According to r²SCAN+rVV10, a cobalt-on-antimony substitution in Bi1 Sb1 Te3 (P2/m) (atomically ordered alloy) has a Bader charge on Co for defect charge state q = -2 of 0.42 e.